* clean gold (111) surface, ordered monolayer of the phosphonic acid C10H6F17O3P (R-PO(OH)2 → RPO3* + H2, R = 1H,1H,2H,2H-perfluorodecyl): r²SCAN+rVV10 on rev-vdW-DF2 geometries (remark: not checked against measurements; without the herringbone reconstruction; a small difference, which magnifies errors) incremental reaction energy per added molecule (2.29 → 2.75 nm⁻², negative if exothermic) -0.1 eV, incremental reaction energy per added molecule (2.75 → 3.43 nm⁻², negative if exothermic) 0.4 eV
* clean β-Ga2O3 (010) surface, ordered monolayer of the thiol C6H6S (R-SH → RS* + H*, R = phenyl, H* on a surface anion): optB88-vdW on rev-vdW-DF2 geometries (remark: not checked against measurements; the uncoated surface has a lower, rebuilt form; a small difference, which magnifies errors) incremental reaction energy per added molecule (1.46 → 2.91 nm⁻², negative if exothermic) -2.3 eV, incremental reaction energy per added molecule (2.91 → 4.37 nm⁻², negative if exothermic) -1.8 eV